Simulation summary

formula; symmetry; functional; result
cubic CaHfF6; -; r2SCAN with spin–orbit coupling; "SOC-induced split-off energy of the valence band 0.032 eV; spin-splitting energy ΔE (VB) 0.00 meV; k-linear spin-splitting coefficient of the valence band 0.00 eV Å; CB spin splitting 0.00 meV; CB spin-splitting coefficient α 0.00 eV Å"
Cu3Se2Cl2; P2/m; r2SCAN; "unscreened plasma frequency 2.11 eV; rms band velocity at the Fermi level 3.01 ×10⁵ m/s; ρ·λ 35.8 ×10⁻¹⁶ Ω m²; minimum plasma frequency 1.29 eV; highest plasma frequency ω_p in any direction 2.94 eV; ρλ along the most favorable axis 21.8 ×10⁻¹⁶ Ω m²"
Ca5Y3Se8; R-3m; r2SCAN+rVV10; "unscreened Drude plasma energy 3.85 eV; lowest principal unscreened plasma frequency 3.51 eV; lowest plasmon energy 1.75 eV; above-plasmon transparency window width 1.85 eV; total solar absorptance of an opaque surface 61 %; fraction of daylight transmitted by a 10-nm-thick film 90 %"
C9H10AgNO2; P2_1; r2SCAN+rVV10; "linear pressure coefficient of E_g -94.0 meV/GPa; calculated bandgap volume deformation potential α_V 1.44 eV; calculated volume deformation potential of the minimum direct band gap 1.81 eV; modulus of hydrostatic compression 15.3 GPa"
Mg5AgAu3; P63/mcm; r2SCAN; "interband imaginary permittivity ε″ at 0.5 eV 120; interband imaginary permittivity ε″ at 0.75 eV 69; interband imaginary permittivity ε″ at 1 eV 52; interband imaginary permittivity ε″ at 1.25 eV 31; interband imaginary permittivity ε″ at 1.5 eV 21; interband imaginary permittivity ε″ at 2 eV 8.8"
CeUO5; C2/c; r2SCAN; "hole effective mass along a* 0.51 mₑ; m_h* (∥ c) 2.2 mₑ; effective hole mass parallel to b 3.9 mₑ"
Ni2MnSnO6; R3; r2SCAN+U; "Ni spin moment magnitude (with SOC) 1.67 μ_B; Mn spin moment magnitude (with SOC) 2.68 μ_B; total spin magnetization with SOC 3.00 μB per formula unit"
CeU2O6; P-3m1; r2SCAN+U; "shortest U–O distance 2.24 Å; shortest Ce–O distance 2.41 Å"